Calculated properties

Calculations on orthorhombic-I HfO2 [Pbca] (ion: O, by: vacancy, directions: 3) with a learned potential (on structures that it relaxed and DFT didn't) yield a migration barrier for O by vacancies in all three directions, by a learned potential of 0.65 eV.